{"formula": "CsCl-type AuMg", "case": "(110)-oriented surface, 4.6 Å thick layer", "xc": "optB86b-vdW", "DOS within ~0.2 eV of EF [states/eV per atom]": 0.527}
{"formula": "Mo2Re", "sg": "Fmmm, orthorhombic", "case": "(100)-oriented surface, 7.8 Å thick layer", "xc": "vdW-DF-cx", "DOS within ~0.2 eV of EF [states/eV per atom]": 1.164}
{"formula": "ZrTiSi4", "sg": "Amm2, orthorhombic", "case": "(010)-oriented surface, 5.4 Å thick layer", "xc": "r2SCAN", "DOS within ~0.2 eV of EF [states/eV per atom]": 0.732}
{"formula": "SrFe2As2 (Sr-122)", "sg": "I4/mmm, tetragonal", "xc": "r2SCAN", "DOS within ~0.2 eV of EF [states/eV per atom]": 0.533}